* hydrogen interstitial (H_i) in amorphous Ga2O3, 31 sampled sites that can trap electrons, Fermi level at the conduction band minimum: HSE06 (relaxed in HSE06) (remark: a learned potential made the glass) proportion of sites with equilibrium charge state -1 52 %, proportion of sites with equilibrium charge state +1 48 %